With MACE-MPA-0 (machine-learned potential), we obtain for WNi8 [I4/mmm] a formation energy of -0.06 eV per atom.
With DFT-HSE06, we obtain for In2Ga2Se3S [Pm] a formation energy of -0.54 eV per atom.
With LAK, we obtain for Cs<sub>2</sub>KTl<sub>3</sub>I<sub>6</sub> [Cm] (remark: doubtful: it includes the strain energy of another functional's geometry) a formation energy of -1.41 eV per atom.
Calculations on In<sub>2</sub>Ga<sub>2</sub>AlN<sub>5</sub> [R3m] with DFT-r2SCAN yield a formation energy of -0.52 eV per atom.
With optPBE-vdW, we obtain for Sn<sub>4</sub>Ge<sub>2</sub>Si<sub>3</sub>C<sub>3</sub> [Cm] a formation energy of 0.64 eV per atom.
With DFT-r2SCAN, we obtain for Ba<sub>2</sub>AgO<sub>2</sub>F [R-3m] a formation energy of -2.52 eV per atom.
Calculations on CdBe4S4Se [I-4m2] with DFT-PBEsol yield a formation energy of -0.91 eV per atom.
Calculations on Mg<sub>2</sub>PbGeAs<sub>4</sub> [I-4] with PBEsol+D3(BJ) (remark: doubtful: it includes the strain energy of another functional's geometry) yield a formation energy of -0.10 eV per atom.
Calculations on HfMoSe2Te2 [P3m1, no. 156] with PET-OMAD-S (machine-learned potential) (remark: doubtful: it includes the strain energy of another functional's geometry) yield a formation energy of -0.61 eV per atom.
With MS2, we obtain for Sr<sub>2</sub>AgGa [P4/mmm] a formation energy of -0.23 eV per atom.
Calculations on ordered MgSi<sub>0.5</sub>Sn<sub>0.5</sub> [I4/mmm] with SCAN+rVV10 yield a formation energy of 0.02 eV per atom.
With MS-PBEl, we obtain for PtZn<sub>2</sub>Cu [Cmmm] a formation energy of -0.34 eV per atom.